Simulation summary

| Crystal | Case | Theory | Mean Na–O distance (defect Na to 3 O neighbours) [Å] |
|---|---|---|---|
| O1 Zn1 | oxygen vacancy next to sodium at the zinc position, Cs geometry, charge q = -1 | PBEsol at r2SCAN's lattice | 2.179 |